DFT results

Within r2SCAN+rVV10, a Cl atom (in C3H7ClSi; bonded to Si, and to Ru of the surface) of reacted Si(nPr)Cl3 (split into C3H7ClSi (on O and Ru) and 2 × Cl (on Ru)) on Ru(0001), with a quarter layer of O in hcp hollows (2×2) (coverage 0.99 per nm²) (remark: other products may be lower) is found to have an internuclear distance of the chlorine-silicon bond of 2.25 Å, an adsorbate–surface Cl–Ru bond length of 2.55 Å and a vertical offset Δz from the highest non-H atom of the pre-adsorption surface of 1.3 Å.

Within HSE06 hybrid DFT, an adsorbed Au atom on an isolated single layer of 2D arsenic in the buckled honeycomb phase (remark: such sites, shapes and spins missed their lab check) is found to have a N_↑ − N_↓ (q = +1) of 0.0 μB, a distance from Au to the nearest As atom, charge state q = +1 of 2.65 Å, an Au height above the top atomic layer in charge state +1 of 1.55 Å, a Q_B(Au) at q = +1 of 0.01 e, a N_↑ − N_↓ (q = 0) of 1 μB and a distance from Au to the nearest As atom, charge state q = 0 of 2.71 Å.